DFT results

With PBEsol ΔSCF on r2SCAN+rVV10 geometries, we obtain for a C atom (in C7H6O; bonded to H, O and C, and to C of the surface) of reacted benzaldehyde (turned into C8H9O (with CH3 from the slab, on Si)) on α-cristobalite SiO2(101) with 2.4 OSiMe3 and 2.4 OH per nm² (coverage 0.61 per nm²) (remark: its lab check passed, but had no case like this; one of several forms of this termination; other products may be lower) a core-level C 1s binding energy (from the vacuum level of the adsorbate-free surface, calibrated to one measured line) of 291.33 eV.
With RPBE ΔSCF on r2SCAN+rVV10 geometries, we obtain for a C atom (in C2H6N; bonded to 3 H and N; one of 2 alike) of the adsorbed product of the step Hf(NMe2)4 → Hf(NMe2)3* + NMe2* on bare Ru(0001) surface (surface coverage 0.99 nm⁻²) (remark: its lab check passed, but had no case like this; the product may have lower forms) a core-level C 1s binding energy (from the Fermi level, calibrated to one measured line) of 285.23 eV.
Calculations on a C atom (bonded to 3 H and Si; one of 2 alike) of intact adsorbed SiMe2(NMe2)2 on bare, unpassivated (-111) surface of the monoclinic polymorph of HfO<sub>2</sub> (surface coverage 0.76 nm⁻²) with PBEsol ΔSCF on r2SCAN+rVV10 geometries (remark: its lab check passed, but had no case like this; at best metastable, as a reacted form is lower) yield a core-level C 1s binding energy (from the vacuum level of the adsorbate-free surface, calibrated to one measured line) of 289.60 eV.
With PBEsol ΔSCF on r2SCAN+rVV10 geometries, we obtain for a C atom (in C5O5W; bonded to O and W, and to 3 Mo of the surface; one of 3 alike) of the adsorbed product of the step W(CO)6 → W(CO)5* + CO* on bare Mo(110) (coverage 0.89 per nm²) (remark: its lab check passed, but had no case like this; the product may have lower forms) a core-level C 1s binding energy (from the Fermi level, calibrated to one measured line) of 284.83 eV.